Q: What does HSE06 hybrid DFT give for Ga6PAs3Sb2 (space group No. 25)?
A: The theoretical band gap is 1.3 eV.